Crystal & Case & Method & Remark & Unrelaxed binding energy of HfF (cost of removal as a neutral unit, all atoms fixed) [eV] \\
\hline
F-modified a-HfO2 (O → 2 F, 10.0 per nm²), initially bare & recoil ejection of HfF from the surface, kick along the outward surface normal applied to HfF as a unit, bridging ligands included, 5 Hf-O, 2 Hf-F and 1 F-Hf surface bonds, Hf 3.97 Å beneath the topmost atom, 1.19 nm² supercell, T = 0 K & r²SCAN & not checked against measurements; a learned potential made the glass & 20.77 \\